DFT results

Task: estimate the BLYP result for SrB2PbO6 (space group R-3).
Answer: cell volume per atom 13.8 A^3/atom

Task: estimate the SevenNet-l3i5+D3(BJ) (machine-learned potential) result for C₈H₅ClN₄ (space group P-1) (at 3 GPa).
Answer: cell volume per atom 9.1 A^3/atom